At the PET-OMat-S (machine-learned potential) level, PbSn4MgSe6 (P2/m) (remark: without LO-TO splitting) shows a top optical phonon of 184 cm-1.
At the PBEsol level, Ti2Au2AlGa (P-4m2) (remark: without LO-TO splitting) shows a top optical phonon of 313 cm-1.
At the PBEsol level, MoAl8 (I4/mmm) (remark: without LO-TO splitting) shows a top optical phonon of 331 cm-1.
According to PET-MAD-S 1.6 (machine-learned potential), Ga5P3Se3 (Pmm2) (remark: without LO-TO splitting) has a top optical phonon of 378 cm-1.